First-principles data

Crystal; Symmetry; Case; Method; Remark; Result
ScIn3 deposited on CdZnTe2(110); -; -; r2SCAN with HSE06 band edges; this method failed its lab check; Schottky barrier height for electrons 0.50 eV
CaVAsO6; P-31c; O vacancy; DD-RSH-CAM; "further charges may be stable; By its imaginary polar vibration the perfect crystal would distort at 0 K, and these numbers are for the undistorted form"; "ε(+/2+) − E_v 2.19 eV; E_c − ε(+/2+) 2.20 eV"
AlGaO3; Pna2_1; native Al interstitial, at the allowed chemical potentials that minimize its formation energy; r2SCAN with HSE06 band edges; further charges may be stable; defect formation energy at the valence band maximum (q = +3) -6.94 eV
C14H10Au2CuN6; P2_1/c; 197Au Mössbauer spectrum; r2SCAN+rVV10; -; "quadrupole splitting ΔE_Q of Au -9.90 mm/s; Au-site V_zz -93.3 ×10²¹ V/m²; (V_xx − V_yy)/V_zz at the Au site 0.05"
AuSrF6; C2/m; -; r2SCAN meta-GGA; -; "absolute value of the nuclear quadrupole coupling constant of gold 280 MHz; highest Au NQR frequency 144 MHz"
Zn2Rh4MnGe; P4/mmm; -; r2SCAN+SOC; -; "Mn orbital moment for magnetization along the b axis 0.024 μB; Rh orbital moment for magnetization along the b axis -0.004 μB; Mn orbital moment for magnetization along the c axis 0.023 μB"
Ir2Y3; R-3; -; r2SCAN meta-GGA; -; "Ir-site V_zz -18.1 ×10²¹ V/m²; (V_xx − V_yy)/V_zz at the Ir site 0.84; absolute value of the nuclear quadrupole coupling constant of iridium 358 MHz; highest Ir NQR frequency 199 MHz"
Co2MnSc3; P4/mmm; -; r2SCAN meta-GGA; -; "energy above the convex hull 11 meV atom⁻¹; cohesive energy E_c 4.35 eV/atom; Fermi-level density of states 0.42 per eV per atom; γ_bare 5.94 mJ/(mol K²); density 5.00 g/cm3"
Mg2PtGe2; C2/m; -; r2SCAN meta-GGA; -; "Pt-site V_zz 17.0 ×10²¹ V/m²; (V_xx − V_yy)/V_zz at the Pt site 0.43"
Cu5Mn; Cmmm; -; r2SCAN+SOC; -; "orbital magnetic moment of manganese with spins along the a axis 0.011 μB; Mn orbital moment for magnetization along the c axis 0.010 μB"
Ce2PaO4Se; P4/mmm; -; r2SCAN+U; -; theoretical band gap E_g 0.00 eV
Ir2Sr3O7; P2/c; 193Ir Mössbauer spectrum; r2SCAN meta-GGA; -; "quadrupole splitting ΔE_Q of Ir 3.47 mm/s; Ir-site V_zz 22.2 ×10²¹ V/m²; (V_xx − V_yy)/V_zz at the Ir site 0.27"
Pt2Y3; R-3; -; r2SCAN meta-GGA; -; "Pt-site V_zz -23.2 ×10²¹ V/m²; (V_xx − V_yy)/V_zz at the Pt site 0.18"
AgSrSi; P-6m2; -; r2SCAN meta-GGA; -; daylight transmission at 10 nm thickness 35 %
Ir3Ni13; Amm2; -; r2SCAN+SOC; -; "magnetocrystalline anisotropy K 0.22 MJ/m³; magnetic anisotropy energy (MAE) 0.016 meV per magnetic atom"
amorphous Fe60B28Ni12; -; -; r2SCAN meta-GGA; "a learned potential made the glass; the density missed its lab check"; "mean coordination by solid-angle shells 11.925; mean bond length by solid-angle shells 2.407 Å"